Formula  Space group  Case  Method  Remark  Result
hydroxylated anatase TiO2(001), with 4.7 terminal OH per nm²  -  reaction O-H* + MoO2Cl2 → O-MoO2Cl* + HCl (first ligand exchange), 1.28 nm² cell  RPBE//r2SCAN+rVV10  not checked against measurements  reaction energy from separated reactants to separated products 0.24 eV; E(separated products, best site found) − E(separated reactants) 0.72 eV; energy change from separated reactants to products still adsorbed on the surface 0.06 eV; energy required to desorb the gaseous product 0.18 eV
4H-carborundum  P6_3mc  Zr_Si, 4H polytype, quasi-cubic (k) Si site, neutral  r2SCAN + T-matrix  not checked against measurements  phonon-scattering resonance frequency f_res 4.3 THz
non-crystalline Al2O3 layer over a non-crystalline InGaZnO4 underlayer  -  Zn atom (bonded to 4 O at 1.94 to 2.06 Å; 2.3 Å from the defect's centre; 7.0 Å into the amorphous InGaZnO4 from the interface) at an O vacancy (charge 0; 6.4 Å into the amorphous InGaZnO4 from the interface) in a stack  r2SCAN ΔSCF on HSE06 geometries  atoms' shifts narrowly missed their lab check; one small model of the interface  Zn 2p binding energy shift relative to the average inside the defect-free amorphous InGaZnO4 0.05 eV
potassium–silver neutral-atom pair in isolation  -  lowest electronic state found, head-on collision, by centre-of-mass energy  scalar-relativistic PBE0  not checked against measurements  minimum internuclear distance at a collision energy of 1 eV 2.059 angstrom; minimum internuclear distance at a collision energy of 3 eV 1.882 angstrom; minimum internuclear distance at a collision energy of 10 eV 1.612 angstrom; minimum internuclear distance at a collision energy of 30 eV 1.345 angstrom; minimum internuclear distance at a collision energy of 100 eV 1.052 angstrom; minimum internuclear distance at a collision energy of 300 eV 0.813 angstrom
Al-doped 180° (110) domain wall (Al on the Hf site) in the polar orthorhombic Pca2_1 phase of Hf0.5Zr0.5O2  -  with the tetragonal pattern reversed and the polar layers in register, cations ordered in planes that alternate along c, charge -1, defect at (0, 0, 0) of the non-polar parent's cell, one defect per 74 Å² of wall, wall moving with oxygen crossing the cation plane  LDA on r2SCAN+rVV10 geometries  not checked against measurements; depends on the cell's width  domain-wall motion barrier without the defect, for the same wall area 0.257 eV
scission of surface-bound OH into adsorbed H and O on the Si-terminated (011) plane of PtSi (Miller indices referred to axes with b < a < c)  -  -  rev-vdW-DF2  not checked against measurements; the surface itself rearranges  reaction energy relative to isolated adsorbed species, without coadsorbate interactions 0.42 eV
aqueous cleavage of the Sn-O bond of Sn(OH)3-OIn(OH)2(H2O) (a cluster model of an oxide of In, Ga, Zn or Sn, such as IGZO or ITO) by oxalic acid  -  3 further explicit waters, etchant at 1 mol/L, a path on which the metal first binds the new group  ωB97M-V/SMD//B3LYP-D4  this method missed its lab check; the change with temperature is unreliable; the metal has fewer neighbors than in many solids, so may react far more easily than its film; the metal may hold too few waters; ωB97M-V's barriers on metals are below measured ones; forms with a further bridge, which can be much lower, were left out  ΔG‡(80 °C, largest rise from reactants or any earlier minimum) 65.6 kJ/mol; log10 of the per-bond transition state theory rate in s⁻¹ at 80 °C in 1 M etchant 3.2
zinc blende AlN with Sc on 45.8% of the cation sites  -  stress-free, one quasi-random Al26Sc22N48 cell  HSE06 on r2SCAN+rVV10 geometries  not checked against measurements  E − Ewz 130.9 meV per formula unit
2H-phase WS2 (P63/mmc) with 2.08% As-for-S substitution (dopant concentration 7.7×10²⁰ cm⁻³)  -  bulk layered crystal, periodic array of neutral dopants, at the undoped r2SCAN+rVV10 lattice, no spin-orbit coupling  TASK on r2SCAN+rVV10 geometries  the same calculation in HSE06 missed its lab check  conductivity effective mass of the undoped host with the same number of holes in the rigid-band model 0.760 mₑ; ħω_p (unscreened, undoped host in the RBA, equal hole density) 1.18 eV
alpha-ZrSi  Pnma  r2SCAN structure, axes b < c < a  HSE06  -  areal ballistic conductance for transport normal to the (001) plane 0.216 ×10¹⁵ S/m²; areal ballistic conductance for transport normal to the (100) plane 0.226 ×10¹⁵ S/m²; areal ballistic conductance for transport normal to the (010) plane 0.235 ×10¹⁵ S/m²; areal ballistic conductance for transport normal to the (110) plane 0.230 ×10¹⁵ S/m²; areal ballistic conductance for transport normal to the (101) plane 0.226 ×10¹⁵ S/m²; areal ballistic conductance for transport normal to the (011) plane 0.234 ×10¹⁵ S/m²
clean (100) surface of TiN  -  tricarbonyl(trimethylenemethane)ruthenium adsorbed on a full inhibitor layer of butylphosphonic acid (bound by BuPO3H2 → PC4H10O3* + ½ H2; 5.6 per nm²), less one molecule per cell,, 1.78 nm² cell, gas at 10 Pa  transition-state theory on optB88-vdW//r2SCAN+rVV10  not checked against measurements; with estimated vibrations  log10 of the equilibrium fractional coverage by the intact molecule at 250 °C, ignoring reactions -7.8
LiCu2Ge  Fm-3m  -  LAK  not checked against measurements  ρ₀ × λ, isotropic constant electron mean free path 9.41 ×10⁻¹⁶ Ω m²
V_O filled by one H in low-density amorphous InGaZnO4 (mass density 4.75 g/cm³)  -  mean over 3 sites with 1 In + 1 Ga + 1 Zn around the site, Fermi level at the conduction band minimum, against ½O2 and ½H2  HSE06  a learned potential made the glass; not checked against measurements; some of its traps are shallow in r2SCAN, and may ionise in a larger cell  formation energy in charge state -1 3.73 eV
AlB2-type vanadium diboride  P6/mmm  -  RPBE + Boltzmann transport  the same calculation in r2SCAN missed its lab check  phonon-limited electrical resistivity along a at 373 K 13.4 μΩ cm; ρc(373 K), phonon-limited 9.93 μΩ cm; phonon-limited electrical resistivity at 373 K, averaged over directions 12.0 μΩ cm
sodium–yttrium neutral-atom pair in isolation  -  lowest electronic state found, classical scattering by the repulsive part of the potential, by centre-of-mass energy  scalar-relativistic Hartree-Fock  not checked against measurements  transport cross section at 100 eV 3.53 Å²; transport cross section at 300 eV 1.91 Å²; transport cross section at 1000 eV 0.945 Å²; transport cross section at 3000 eV 0.430 Å²
gas-phase silylation Rh(acac)(cod) + SiH4 → Rh(SiH3)(cod) + Hacac  -  Hacac: acetylacetone (enol), acac: acetylacetonate, cod: 1,5-cyclooctadiene  ωB97M-V//ωB97X-D3(BJ)  -  Eckart transmission coefficient for the highest-energy transition state at 100 °C 1; Eckart transmission coefficient for the highest-energy transition state at 200 °C 1; Eckart transmission coefficient for the highest-energy transition state at 300 °C 1; Eckart transmission coefficient for the highest-energy transition state at 400 °C 1